Computed values

We ran PBEsol on Ru2MgCa2 (Immm) and found that its Debye temperature from elastic constants is 310.0 K.
When Al2PdFe (P4/mmm) is calculated with HSE06, the Debye temperature from elastic constants is 552.0 K.
We ran r2SCAN on Bi2NaLiTe4 (P2/m) and found that its Debye temperature from elastic constants is 179.9 K.
We ran PBEsol on Mg4Cd2Se3Te3 (P3m1) and found that its Debye temperature from elastic constants is 190.3 K.
We ran r2SCAN on HfZrAg (I4mm) and found that its Debye temperature from elastic constants is 269.1 K.
We ran PBEsol on In3LiAs2S2 (P-4m2) and found that its Debye temperature from elastic constants is 241.7 K.
When Ag2Ni (P-3m1) is calculated with SOGGA11, the Debye temperature from elastic constants is 255.3 K.
We ran PBEsol on AuNiBa4 (C2/m) and found that its Debye temperature from elastic constants is 105.0 K.